DFT results

Formula	System	Method	Remark	Result
amorphous SiO₂ surface carrying 4.1 × 10¹⁴ OH/cm²	band of the Hf-N stretch of N bonded to two C and Hf (mixed with the rock of CH3 bonded to C; skeletal bend at N bonded to two C and Hf; the higher in wavenumber of 2 such; one mode per cell) at the reacting site before the step O-H* + O-Hf(NEtMe)3* → (O)2Hf(NEtMe)2* + HNEtMe (earlier: Hf(NEtMe)4 binds at O-H and loses NEtMe as HNEtMe), simulation cell of 1.5 nm²	r2SCAN+rVV10	one small patch, and a learned potential made the glass	mean length of the stretching bonds 2.008 Å; Cartesian force constant between the bond's two atoms (along the bond) 20.1 eV/Å²; share of the named motion in the band 29 %
Si(001)-2×1 without spectator adsorbates	band of the symmetric Si-H stretch of SiH2 bonded to two Si (one mode per cell) at the reacting site before the step SiH2* → Si* + H2(g) (bridging the two atoms of one dimer (Si and Si)), simulation cell of 2.4 nm²	rev-vdW-DF2	-	mean length of the stretching bonds 1.495 Å